Calculated properties

Calculations on Sr3PtAu (space group P21/c) with r2SCAN yield a product of resistivity and electron mean free path along the least favourable axis of 53.0 ×10⁻¹⁶ Ω m².